First-principles data

Formula  Space group  System  Method  E_f [eV/atom]  lab value
Ti6NbCN6  R3m  -  DFT-r2SCAN  -1.73  -
Nb2MoO8  Cmm2  treated as non-magnetic  r²SCAN+rVV10  -2.63  -
BaWC2  Pnma  -  DFT-r2SCAN  0.03  -
VAl3B8  P6/mmm  -  DFT-r2SCAN  -0.22  -
monoclinic ZrMo2O8  C2/c  -  DFT-HSE06  -2.35  -
TeO2  P-42_1m  -  DFT-r2SCAN  -1.05  TeO2 (P41212): formation enthalpy -77.69 kcal/mol (298 K)
ZrTaSiBO8  I-4m2  -  DFT-r2SCAN  -3.09  -
Ta4V5CrGe2  Amm2  -  DFT-r2SCAN  -0.27  -
La2B8O15  P2/c  -  DFT-r2SCAN  -2.90  -
SnGeO4  P2/c  -  DFT-r2SCAN  -1.81  -
BeB2CN4  Pmn21  -  DFT-HSE06  -0.86  -
Cs2WO2Cl2F2  Imm2  -  DFT-r2SCAN  -2.44  -